Computed values

Crystal	Symmetry	System	Method	Electronic density of states near the Fermi level (within about 0.2 eV) [states/eV per atom]
ordered Ta₀.₅Nb₀.₅Ru	P4/mmm	+1.5% biaxial strain in the (001) plane	DFT-PBE	0.895